Computed values

[r²SCAN+rVV10] Al2CuSbO6 (space group R3, No. 146): E_form = -2.21 eV/atom